B3 Ru7 [P63mc, no. 186], r2SCAN-optimized geometry by PBEsol + Boltzmann transport with a constant mean free path (remark: the same calculation in r2SCAN missed its lab check) -> ordinary weak-field Hall coefficient at 295 K (negative if electron-like) (field along a) 1.66 ×10⁻¹⁰ m³/C, ordinary weak-field Hall coefficient at 295 K (negative if electron-like) (field along c) 3.97 ×10⁻¹⁰ m³/C, ordinary weak-field Hall coefficient at 295 K (negative if electron-like) (averaged over directions) 2.43 ×10⁻¹⁰ m³/C